Within HSE06, FeV$_{5}$ (Cmmm, no. 65) is found to have a lowest Γ-point phonon frequency excluding acoustic modes (imaginary reported as negative) of 169.0 cm⁻¹.